Calculated properties

We ran r2SCAN on the (11-1) facet of Fe6SiB [P2_1/m] and found that its surface energy per unit area is 2.0 J/m^2. We ran r2SCAN+rVV10 on Sc2Sn2O5 [R-3m] and found that its calculated energy band gap is 1.9 eV. When PmP2O6Br [P2_1/c] is calculated with r2SCAN+rVV10 (remark: 4f levels left out), the calculated energy band gap is 5.5 eV. We ran r2SCAN on the (20-21) facet of Hf3TaFe8 [P3m1] and found that its surface energy per unit area is 2.7 J/m^2.